Simulation summary

According to HSE06 on r2SCAN geometries, an In atom (neighbours O at 2.12, 2.14, 2.15 and 2.15 Å; H at 1.81 Å; nearest metal In at 3.17 Å; 1.81 Å from the defect) at interstitial H (charge -1; as H on metal; nearest metals In at 1.8 Å, In at 2.0 Å, In at 2.4 Å, In at 3.2 Å and In at 3.6 Å) in amorphous In-Ga-Zn oxide (In:Ga:Zn = 4:1:1) (remark: such values missed their lab check, which had only other elements; a learned potential made the glass; the structure isn't a minimum in HSE06; usually not the lowest form at this charge; includes a lasting rearrangement of the glass; the sign means little, as η is near 1) has a ¹¹⁵In C_Q of 272 MHz and an electric field gradient asymmetry parameter of 0.98.

According to r2SCAN meta-GGA, an In atom (bonded to 5 O; 3.70 Å from the defect) at an O vacancy holding two H (charge +2; as one H on metal and a hydroxyl; the missing O was bonded to 3 In and 1 Ga; nearest metals Ga at 1.8 Å, In at 2.3 Å, In at 2.3 Å, In at 2.3 Å and In at 3.5 Å) in amorphous phase of In-Ga-Zn-O with 5:1:3 cation stoichiometry (remark: such values missed their lab check, which had only other elements; a learned potential made the glass) has a ¹¹⁵In C_Q of -295 MHz and an electric field gradient asymmetry parameter of 0.60.

At the HSE06 on r2SCAN geometries level, an In atom (bonded to 5 O; 3.99 Å from the defect) at an O vacancy (charge 0; the missing O was bonded to 1 In, 1 Ga and 1 Zn; nearest metals Ga at 1.4 Å, Zn at 1.6 Å, In at 2.4 Å, Ga at 3.1 Å and In at 3.4 Å) in amorphous phase of In-Ga-Zn-O with 1:3:2 cation stoichiometry (remark: such values missed their lab check, which had only other elements; a learned potential made the glass) shows a ¹¹⁵In C_Q of 203 MHz.

At the LAK on r2SCAN geometries level, an In atom (bonded to 5 O at 2.05 to 2.18 Å) in underdense amorphous InGaZnO4 of density 5.24 g/cm³ (quenched structure 7, no defects) (remark: such values missed their lab check, which had only other elements; a learned potential made the glass) shows a ¹¹⁵In C_Q of -193 MHz.

According to r2SCAN meta-GGA, an In atom (bonded to 6 O; 3.84 Å from the defect) at interstitial H (charge +1; as a hydroxyl; nearest metals Ga at 2.4 Å, In at 2.5 Å, Ga at 2.5 Å, In at 2.6 Å and In at 3.3 Å) in amorphous In-Ga oxide (In:Ga = 3:1) (remark: such values missed their lab check, which had only other elements; a learned potential made the glass) has a ¹¹⁵In C_Q of 84 MHz and an electric field gradient asymmetry parameter of 0.11.

At the r2SCAN meta-GGA level, an In atom (with a share of the trapped electrons; neighbours O at 2.10, 2.17, 2.24, 2.37 and 2.49 Å; nearest metal In at 3.07 Å; 1.82 Å from the defect) at an O vacancy holding one H (charge -1; as H on metal; the missing O was bonded to 2 In and 1 Zn; nearest metals In at 1.6 Å, In at 1.8 Å, Zn at 2.3 Å, In at 3.2 Å and In at 3.3 Å) in amorphous In-Zn oxide (In:Zn = 1:1) (remark: such values missed their lab check, which had only other elements; a learned potential made the glass; the structure isn't a minimum in HSE06; it may ionize in a larger cell; metals trap two of the electrons, and in HSE06 such forms are almost never as stable as charge +1) shows a ¹¹⁵In C_Q of -239 MHz and an electric field gradient asymmetry parameter of 0.77.

At the r2SCAN meta-GGA level, an In atom (bonded to 6 O at 2.13 to 2.22 Å) in amorphous phase of In-Ga-Zn-O with 10:1:1 cation stoichiometry (quenched structure 3, no defects) (remark: such values missed their lab check, which had only other elements; a learned potential made the glass) shows a ¹¹⁵In C_Q of 142 MHz and an electric field gradient asymmetry parameter of 0.41.

At the LAK on r2SCAN geometries level, an In atom (bonded to 4 O at 2.05 to 2.12 Å) in amorphous oxide of In and Ga in the atomic ratio 1:2 (quenched structure 1, no defects) (remark: such values missed their lab check, which had only other elements; a learned potential made the glass) shows a ¹¹⁵In C_Q of -237 MHz.

At the r2SCAN meta-GGA level, an In atom (bonded to 5 O; to 6 O without the defect; 2.83 Å from the defect) at an O vacancy (charge 0; the missing O was bonded to 4 In; nearest metals In at 1.8 Å, In at 2.0 Å, In at 2.8 Å, In at 2.8 Å and In at 3.7 Å) in amorphous In-Zn oxide (In:Zn = 5:1) (remark: such values missed their lab check, which had only other elements; a learned potential made the glass; the structure isn't a minimum in HSE06; it may ionize in a larger cell; includes a lasting rearrangement of the glass) shows a ¹¹⁵In C_Q of 394 MHz and an electric field gradient asymmetry parameter of 0.86.

According to r2SCAN meta-GGA, an In atom (bonded to 4 O and 1 H; to 4 O without the defect; 2.15 Å from the defect) at interstitial H (charge -1; as H on metal; nearest metals Zn at 1.7 Å, Zn at 1.9 Å, In at 2.2 Å, Zn at 2.7 Å and Ga at 3.5 Å) in amorphous In-Ga-Zn oxide (In:Ga:Zn = 1:1:2) (remark: such values missed their lab check, which had only other elements; a learned potential made the glass; usually not the lowest form at this charge) has a ¹¹⁵In C_Q of -174 MHz and an electric field gradient asymmetry parameter of 0.89.

At the HSE06 on r2SCAN geometries level, an In atom (bonded to 5 O; to 6 O without the defect; 2.63 Å from the defect) at an O vacancy (charge 0; the missing O was bonded to 3 In and 2 Zn; nearest metals In at 1.5 Å, Zn at 2.2 Å, Zn at 2.3 Å, In at 2.6 Å and In at 2.6 Å) in amorphous oxide of In and Zn in the atomic ratio 1:5 (remark: such values missed their lab check, which had only other elements; a learned potential made the glass; the sign means little, as η is near 1) shows a ¹¹⁵In C_Q of -141 MHz.

According to LAK on r2SCAN geometries, an In atom (bonded to 5 O; 3.87 Å from the defect) at an O vacancy (charge +2; the missing O was bonded to 2 In and 2 Zn; nearest metals In at 2.0 Å, Zn at 2.3 Å, Zn at 2.3 Å, In at 3.0 Å and Zn at 3.4 Å) in amorphous In-Ga-Zn oxide (In:Ga:Zn = 3:1:1) (remark: such values missed their lab check, which had only other elements; a learned potential made the glass; includes a lasting rearrangement of the glass) has a ¹¹⁵In C_Q of -247 MHz.